Simulation summary

HgCdSeTe (Pmm2, #25) (under biaxial strain of -3% in the (010) plane) was studied in r2SCAN meta-GGA, where its a equals 4.378 Å, its b-axis lattice constant equals 4.654 Å, its lattice parameter c equals 6.141 Å, its ρ_calc equals 6.896 g/cm^3, its mean nearest-neighbor separation equals 2.704 Å and its minimum first-shell coordination distance d_min of Cd equals 2.670 Å.